Simulation summary

BiTeF (P63mc), As substituting for Te, 1 in 8 | r²SCAN+D3(BJ) | lattice parameter along the a axis: 4.177 Å | cell parameter along the c axis: 10.29 Å | average distance from the impurity site to the 3 nearest atoms: 2.814 Å | ΔV/V (per-atom volumes): -3.970 %
TaNbN₂ (P-6m2, #187), (11-20) facet, slab thickness = 7.3 Å | LDA | mean nearest-neighbour distance: 2.116 Å | slab thickness between the outermost nuclei: 5.662 Å | minimum distance between any two atoms: 2.022 Å